{"compound": "IrCo3Ti4", "space_group": "R-3m", "method": "DFT (r2SCAN)", "titanium 3d density of states at the Fermi energy per eV per titanium atom": 0.93, "cobalt 3d density of states at the Fermi energy per eV per cobalt atom": 0.25, "iridium 5d density of states at the Fermi energy per eV per iridium atom": 0.14}